DFT results

[DFT (PBEsol)] indium gallium aluminum phosphide InGaAl₃P₅ (No. 160) (remark: doubtful): static relative permittivity = 11.5
[hybrid DFT (HSE06)] caesium cyanide (CsCN) (No. 59): electron effective mass m* = 0.90 mₑ
[GFN1-xTB (tight binding)] tungsten cobalt silicide WCo₃Si₄ (No. 146): lowest q = 0 optical phonon frequency ν_opt (minus sign if imaginary) = 88.27 1/cm
[DFT (PBEsol)] SnGeAs2 (I-42d): lowest q = 0 optical phonon frequency ν_opt (minus sign if imaginary) = 34.64 1/cm
[DFT (PBEsol)] Hf-Zr-Co-Ni compound HfZrCoNi (No. 38), -1% biaxial strain parallel to (001): DOS within ~0.2 eV of EF = 0.779 states/eV per atom, average band velocity magnitude at EF = 3.067 10⁵ m/s, elastic strain energy = 1.378 meV atom⁻¹, average in-plane stress (tensile positive) = -1.466 GPa
[DFT (PBEsol)] Ba-Mg-Au-Ga compound BaMgAu₂Ga₂ (No. 164): resistivity ρ at 300 K = 24.7 μΩ·cm
[mBEEF] Al5Zn (P-6m2): cell volume per atom = 16.0 Å³ per atom
[SCAN+rVV10] Cd₃MgS₂Se₂ (No. 6): enthalpy of formation = -0.92 eV/atom
[r²SCAN+SOC] Sr-Au compound Sr₂Au (No. 225), using the Ba₂Au cell parameters: DOS within ~0.2 eV of EF = 1.027 states/eV per atom, average band velocity magnitude at EF = 3.266 10⁵ m/s
[hybrid DFT (HSE06)] Ti-Nb-Ga-Al compound TiNbGaAl (No. 47): B0 = 144 GPa
[MS-B86bl] Ti-Rh-Cu-Al compound TiRhCuAl (No. 216): cell volume per atom = 13.9 Å³ per atom
[N12] In2AlBAs4 (Amm2): cell volume per atom = 22.5 Å³ per atom
[DFT (LDA)] yttrium lead oxide Y₆Pb₃O₂ (No. 139): theoretical E_gap = 0.00 eV
[AM05] GaAlZn₄Ba₂Ge₂ (No. 38), using the Ba₂Zn₄AlGaSn₂ cell parameters: DOS within ~0.2 eV of EF = 0.375 states/eV per atom
[DFT (r2SCAN)] sodium manganese oxide Na₂MnO₂ (No. 164): enthalpy of formation = -1.54 eV/atom
[DFT (r2SCAN)] Ga₃Sb₃Te₄Se₂ (No. 2): lowest q = 0 optical phonon frequency ν_opt (minus sign if imaginary) = -61.19 1/cm